DFT results

Within ωB97M-V//ωB97X-D3(BJ), gaseous VHEt3 (name: triethylhydridovanadium) is found to have a vanadium 3d content of the orbital vacated by vertical electron removal of 94 % and an RMS radius of the vertically ionized orbital of 1.1 Å.